DFT results

B1 magnesia, Pt at the Mg position (PtMg), charge -1, spin 1/2, about D4h symmetry; PBEsol on HSE06 geometries; combined contribution of all magnesium atoms to the net spin magnetisation: 0.01 electrons; combined contribution of all oxygen atoms to the net spin magnetisation: 0.30 electrons; combined contribution of all platinum atoms to the net spin magnetisation: 0.69 electrons